Calculated properties

[DFT-r2SCAN] CeMnNiGe2 (I-4m2) (remark: doubtful): E_f = -0.64 eV per atom